{"formula": "peroxide-type STH defect (q = +2) in a-InGaZnO4", "case": "on atoms within a few Å of an O site at the top of the valence band, originally bonded to Ga at 1.87 Å, Zn at 1.94 Å, Zn at 2.07 Å", "xc": "DD-PBE0", "remark": "a learned potential made the glass; not checked against measurements, and a related check on crystals missed; a single hole may be bound too weakly; one site in one model", "correlation energy U [eV]": -1.26}
{"formula": "amorphous SiO2 with 4.1 OH per nm²", "case": "reaction O-[C4H12NSi]* + RuCp2 → O-Ru(C5H5)* + [C4H12NSi]C5H5 (RuCp2 = bis(cyclopentadienyl)ruthenium) at a full inhibitor layer of bis(dimethylamino)dimethylsilane (bound by SiMe2(NMe2)2 + H* → SiC4H12N* + C2H7N; 2.1 per nm²), 1.45 nm² cell, gas at 10 Pa", "xc": "transition-state theory on rev-vdW-DF2//r2SCAN+rVV10", "remark": "not checked against measurements; a higher saddle may lie on the way; from a constrained structure, not a true saddle; one patch of a glass that a learned potential made; the slab has a lower form; with estimated vibrations", "log10 of the surface reaction rate constant relative to the adsorbed state, k in s⁻¹, T = 250 °C": -28.8}